Simulation summary

compound, space group, system, theory, WF [eV]
Ta4Nb, I4/m, "(001) surface, 9.8 Å film", DFT-PBEsol, 3.81
orthorhombic tungsten phosphide, -, "(110) face, film thickness 5.6 Å", DFT-PBEsol, 4.63
Pd₂Cu₂InSn, "I4mm, #107", "(100) face, film thickness 7.5 Å", BEEF-vdW, 4.67
Y₃Pd₂Al, "P4/mmm, #123", "(110) face, film thickness 9.8 Å", DFT-r2SCAN, 3.31